Simulation summary

When the (100) surface of DyScTe in P4/nmm (slab: large) is calculated with RPBE, the E_ads(O) from RPBE is -3.53 eV.